Task: estimate the HSE06 hybrid DFT result for the Cd_In–C_P center in ZB InP (charge -1, spin 1/2, about C3v symmetry, nucleus: P with 4 In at 2.55 to 2.61 Å, 3.93 Å from the atom with the most spin, mean of 3 alike) (remark: the isotropic part lacks core polarization).
Answer: A_iso(³¹P) 42.4 MHz and ³¹P anisotropic hyperfine coupling constant b (A∥ = a + 2b) 14.9 MHz

Q: What does HSE06 hybrid DFT give for the point defect As_Ga in cubic GaP (charge -1, spin 1/2, about C3v symmetry, nucleus: P with 4 Ga at 2.35 to 2.36 Å, 5.39 Å from the atom with the most spin, mean of 3 alike) (remark: the isotropic part lacks core polarization)?
A: The A_iso(³¹P) is 49.5 MHz and the ³¹P anisotropic hyperfine coupling constant b (A∥ = a + 2b) is 3.16 MHz.